Task: estimate the rVV10 result for Hf4NbS8Te2 (P3m1, no. 156).
Answer: energy of formation -1.40 eV/atom

Q: What does DFT-r2SCAN give for HMnOI (Pmc2_1, no. 26) (biaxially strained by -3% in the (010) plane)?
A: The longest distance from I to its first shell of neighbours is 3.042 Å and the strain normal to the (010) plane is 2.178 %.